Formula & Space group & System & Method & Remark & Substitution energy [eV] \\
\hline
CV₂ & P-3m1 & substitutional Ag on the vanadium site, 1 in 18 & r2SCAN+SOC & doubtful: it includes the strain energy of another functional's geometry & 3.68 \\
Mn₃B₂O₆ & Pnnm & substitutional F on the O site (site 2 of 2), 1 in 24 & HSE & not the ground state & 2.11 \\
Nb₂ZrSi₂C₅ & P3m1 & substitutional Al on the Si site (site 2 of 2), 1 in 8 & OFR2 & doubtful: it includes the strain energy of another functional's geometry & -0.04 \\
Mg2GeO4 & Fd-3m & Cd substituting for Ge, 1 in 8 & r2SCAN+rVV10 & - & 6.93 \\
InSnO₄ & I-4m2 & substitutional Ga on the Sn site, 1 in 5 & GGA-PBEsol & - & 1.88 \\
ZnPd₉Zr₂ & P4/mmm & substitutional Ta on the Zr site, 1 in 4 & HSE & - & 1.28 \\
Pt3Ag2 & P1 & Mg substituting for Ag (site 3 of 4), 1 in 12 & r²SCAN & - & -2.10 \\
SnTiS₂Se₂ & P3m1 & substitutional Sb on the Se site (site 3 of 4), 1 in 16 & DFT-LDA & doubtful & 0.96 \\